Computed values

When the reaction Co(CO)3(NO)* → Co(CO)2(NO)* + CO* on Co/Si-terminated CoSi(100) precovered with 4.3 I per nm² (1.17 nm² cell) is calculated with optB88-vdW//rev-vdW-DF2 (remark: the same calculation in rev-vdW-DF2 missed its lab check on clean surfaces' barriers; the barrier may be far too high, as the top wasn't joined to the reactant; any barrier to entering the layer is left out; no saddle, as the path falls straight to the products), the energy of the highest point on the proposed path relative to the gas-phase reactant is -1.11 eV.

When the gas-phase abstraction TaCl5 + GeH3 → TaCl4 + GeH3Cl is calculated with ωB97M-V//ωB97X-D3(BJ) (remark: this method missed its lab check on activation energies; strong spin-orbit coupling is left out), the enthalpy of activation at 298 K (doublet pathway, from separated reactants) is -25.5 kJ/mol.

We ran ωB97M-V//r2SCAN+rVV10 on CF4 adsorbed on Cl-terminated Ge(100)-(2×1) with one Cl per dimer atom (coverage 0.78 per nm², intact) (remark: not checked against measurements) and found that its Ead (negative values indicate attraction to the surface) is -0.14 eV.

When the reaction Rh(C2H4)2(acac)(g) + 47/6 O3(g) → Rh(s) + 9 CO2(g) + 15/2 H2O(g) (acac: acetylacetonate) is calculated with ωB97M-V with measured sublimation enthalpies (remark: this method missed its lab check), the reaction enthalpy at 298 K is -66.80 eV.

We ran r2SCAN on an O atom (bonded to 3 In and 1 Zn; 3.95 Å from the defect) at interstitial H (charge -1; as H on metal; nearest metals Zn at 1.8 Å, In at 1.9 Å, Zn at 2.3 Å, Zn at 2.9 Å and In at 3.5 Å) in amorphous In-Zn oxide (In:Zn = 2:1) (remark: not checked against measurements; a learned potential made the glass; usually not the lowest form at this charge; without the cell's charged background, about 0.2 eV higher per unit of positive charge; with the core hole its sign may differ) and found that its initial-state O 1s core-level binding energy shift relative to the O average in the defect-free film is 0.29 eV and its initial-state ΔBE(O 1s) vs. the same atom without the defect is 0.03 eV.

When intact adsorbed EtSH on clean (10-10)-oriented GaN surface (coverage 1.01 per nm²) is calculated with r2SCAN on r2SCAN+rVV10 geometries (remark: at best metastable, as a reacted form is lower), the vacuum level (VL) shift due to the adsorbate, referenced to the adsorbate-free surface is -0.96 eV.

When Re_5 cluster on hydroxylated α-Al2O3(0001) with 15.3 bridging OH groups per nm² is calculated with r2SCAN+rVV10 (remark: this method missed its lab check; reactions weren't searched for, so a lower one may exist), the relative energy of the surface-bond-cleaving geometry versus the lowest-lying intact geometry is -1.59 eV.

When the oxygen vacancy adjacent to hafnium substituting for lanthanum in A-type lanthanum oxide (charge 0, spin 1/2, on the O site with 4 La at a mean 2.39 Å, about Cs symmetry, nucleus: La with 6 O at 2.37 to 2.79 Å, with the most spin, mean of 2 alike) is calculated with PBEsol on HSE06 geometries (remark: hardly checked against measurements for such a metal; this charge is never the stable one; the orbital term is left out, and may be large; the isotropic part lacks core polarization), the ¹³⁹La isotropic hyperfine coupling constant is 11.1 MHz and the ¹³⁹La dipolar hyperfine term A_dip (A∥ = A_iso + 2A_dip) is -5.19 MHz.

When the product complex of the gas-phase ligand exchange MoH2Cp2 + TiCl4 → MoHCp2Cl + TiHCl3 (singlet) is calculated with ωB97X-D3(BJ), the relative entropy at 298 K and 1 bar (vs. separated reactants) is -168.8 J/(mol K), the r_Mo–Ti (extra reactant–reactant bond) is 3.39 Å, the bond order (Mayer) of the additional Mo···Ti bonding interaction between the reactants is 0.19, the r_H–Ti (extra reactant–reactant bond) is 2.22 Å, the bond order (Mayer) of the additional H···Ti bonding interaction between the reactants is 0.14 and the net Hirshfeld charge on the first reactant moiety is 0.48 e.

When amorphous W54B36N10 (a-W54B36N10) (melt-quenched) is calculated with PBEsol (remark: some light atoms bonded to each other; a learned potential made the glass), the density (ρ) is 15.2 g/cm³.

We ran harmonic transition-state theory on rev-vdW-DF2 on the reaction CH3C(CH3)NCCH3* → CH3C(CH3)N* + CH3C* on Al-terminated NiAl(100) (remark: this method missed its lab check on barriers; a structure isn't fully relaxed) and found that its log10(k1/s⁻¹), forward step, T = 200 °C is 6.6, its log10(k1/s⁻¹), forward step, T = 300 °C is 8.0, its log10(k1/s⁻¹), forward step, T = 400 °C is 9.0 and its log10 kb (s⁻¹ per site, unit coverages) at 300 °C is -3.2.

When a surface Hf atom (bonded to 6 O, and to O of the adsorbate; 1.6 Å below the adsorbate-free surface's top heavy atom) beside reacted CoCp(CO)2 (turned into C7H7CoNO2 (with NH2 from the slab, on Hf)) on aminated m-HfO2(001) surface with bridging NH2 and bridging OH coverages of 3.8 and 3.8 nm⁻², respectively (coverage 0.95 per nm²) is calculated with r2SCAN ΔSCF on r2SCAN+rVV10 geometries (remark: its lab check passed, but had no case like this; the surface is metastable, as it has a lower form; other products may be lower; less sure, as electrons probably drifted into a level that the hole pulls down; less sure for a transition metal in a compound), the Hf 4f7/2 relative binding energy (substrate line set to zero) is 0.02 eV and the final-state (screening) contribution to the Hf 4f7/2 binding energy shift from the substrate line is 0.05 eV.

When the reaction HCOOH* → HCOO* + H* on Ru(0001) precovered with 4.9 C2H5 per nm² (1.02 nm² cell) is calculated with rev-vdW-DF2 (remark: not checked against measurements; the layer has a lower arrangement that the search missed; the search may have missed a lower arrangement of the layer), the reaction energy relative to isolated adsorbed species, without coadsorbate interactions is -1.30 eV.

We ran HSE06 on r2SCAN geometries on an In atom (bonded to 5 O and 1 H; to 6 O without the defect; 2.12 Å from the defect) at an O vacancy with one H 3.1 Å away (charge -1; as H on metal; the missing O was bonded to 4 In; the metals nearest to the vacant site are In at 1.7 Å, In at 1.9 Å, In at 2.2 Å, In at 3.1 Å and In at 3.7 Å) in amorphous indium gallium zinc oxide with an atomic ratio of In:Ga:Zn = 10:1:1 (remark: such values missed their lab check, which had only other elements; a learned potential made the glass; it may ionize in a larger cell; metals trap two of the electrons, and in HSE06 such forms are almost never as stable as charge +1) and found that its ¹¹⁵In NQCC (C_Q) is -164 MHz.

We ran PBEsol on the band of the bend of OH bonded to Hf (mixed with the torsion of OH bonded to Si; one mode per cell) at the reacting site after the step Hf-O-H* + TiCl4 → Hf-O-TiCl3* + HCl (earlier: HfCl4 binds at O-H and loses Cl as HCl, then H2O replaces the grafted group's Cl with OH, releasing HCl (three times)) on α-cristobalite SiO2(101) slab bearing 4.9 single silanols (≡Si-OH) per square nanometer of surface (1.6 nm² cell) (remark: such values missed their lab check in r2SCAN+rVV10; the product may have lower forms) and found that its ν̃_harm is 486 cm⁻¹.

We ran LC-ωPBE-D3(BJ)/SMD//B3LYP-D4 on the aqueous cleavage of the Si-H bond of SiH2(NH2)-H (a cluster model of hydrogen-rich nitride or polysilazane) by HF (3 further explicit waters, etchant at 1 mol/L, associative path) (remark: this method missed its lab check; probably overstates the barrier, as another protonated group would leave first) and found that its Gibbs free energy of activation ΔG‡ at 25 °C for the greatest climb from the reactants or any previously reached minimum is 100.0 kJ/mol and its log10 of the per-bond transition state theory rate in s⁻¹ at 25 °C in 1 M etchant is -4.7.

When R-3c α-Ga2O3 with 1.56% Ti_Ga (Ti concentration 6.5×10²⁰ cm⁻³) (periodic array of neutral dopants, at the undoped r2SCAN lattice, site symmetry 1, no spin-orbit coupling) is calculated with LAK on r2SCAN geometries (remark: not checked against measurements; another form is close in energy, and other methods may prefer it), the calculated VBM-referenced mean energy of the in-gap impurity band (IB) for majority spin is 3.83 eV, the calculated lower edge of the majority-spin in-gap impurity band relative to the VBM is 3.82 eV, the calculated highest energy of the dopant-induced gap band in the majority spin channel with respect to the VBM is 3.83 eV, the fractional occupation of the majority-spin impurity band in the band gap is 100 %, the Ti-projected weight of the in-gap impurity band (majority spin) is 88 % and the projection of the spin-up (majority) in-gap impurity band onto the atoms adjacent to Ti is 6 %.

We ran r2SCAN on the H-O pair, with H interstitial and O substituting off-center for Ni, in nickel monosilicide (NiSi) (space group Pnma, orthorhombic) (MnP type structure, 96-site supercell) (remark: not checked against measurements; may include binding to the vacancy beside O; only an order of magnitude, with no vibrational entropy) and found that its log10 of the equilibrium association constant K = [XY]/([X][Y]) in dilute solution at 100 °C (pair and free-solute concentrations per host atom) is 6.9 and its log10 of the equilibrium association constant K = [XY]/([X][Y]) in dilute solution at 400 °C (pair and free-solute concentrations per host atom) is 4.2.

We ran r2SCAN+rVV10//rev-vdW-DF2 on the reaction Al(CH3CH(CH2)CH3)(Me-amd)* → Al(Me-amd)* + CH3CH(CH2)CH3* on Al/Cu-terminated η2-CuAl(001) (axes b < c < a) (Me-amd: N,N'-dimethylacetamidinate) (remark: the same calculation in rev-vdW-DF2 missed its lab check; a much lower path may exist) and found that its ETS − EIS, with the adsorbed reactant as initial state is 1.68 eV.

When an ordered monolayer of the amine C10H6F17N (R-NH2 → RNH2*, R = 1H,1H,2H,2H-perfluorodecyl) on bare AlN(10-10) (2.16 molecules per nm², 1 per cell) is calculated with optB88-vdW on rev-vdW-DF2 geometries (remark: not checked against measurements; protons moved, so the layer isn't quite the equation's product), the ΔE_rxn per molecule (vs uncoated surface + gas, negative if favourable) is -3.86 eV.

When Sb-doped 2H-MoSe2 (P63/mmc, 6.25% of Se sites substituted, 2.0×10²¹ cm⁻³) (bulk layered crystal, periodic array of neutral dopants, at the undoped r2SCAN+rVV10 lattice, no spin-orbit coupling) is calculated with TASK on r2SCAN+rVV10 geometries (remark: not checked against measurements), the total magnetization per dopant atom is 0.79 μB, the Sb magnetic moment is 0.11 μB and the contribution of Sb's neighbours to the magnetic moment is 0.32 μB.

We ran HISS on fluorine interstitial (F_i) in a-In-Ga-Zn-O with In:Ga:Zn = 4:1:1 (at a site where it rests at charge -1 as a fluoride ion, with F bonded to In at 2.08 Å, In at 2.16 Å, In at 2.27 Å, Fermi level at the conduction band minimum, against ½F2) (remark: a learned potential made the glass; not checked against measurements; one site in one model) and found that its formation energy of the defect in the -1 charge state is -3.84 eV.

We ran HSE06 on r2SCAN geometries on a Zn atom (bonded to 4 O; 3.61 Å from the defect) at interstitial H (charge -1; as H on metal; nearest metals In at 1.9 Å, In at 1.9 Å, In at 3.2 Å, In at 3.2 Å and In at 3.5 Å) in In-Zn-O in the amorphous phase (In:Zn at. ratio 5:1) (remark: such values missed their lab check; a learned potential made the glass; usually not the lowest form at this charge; includes a lasting rearrangement of the glass; the sign means little, as η is near 1) and found that its ⁶⁷Zn quadrupole coupling C_Q (eQV_zz/h) is -17.4 MHz.

We ran r2SCAN on a V_N–2F complex near the SiO2/GaN(1-100) interface (0.5 Å into the GaN from interface 1) (remark: one site in one model; includes a wider rearrangement of the stack; not checked against measurements) and found that its energy change upon passivation, with atoms supplied by or released as F2 molecules and the Fermi energy at the center of the GaN bandgap (negative when exothermic) is -8.57 eV and its passivation reaction energy (negative if exothermic) from 2 HF, releasing H2 (Fermi level at mid-gap of GaN) is -2.94 eV.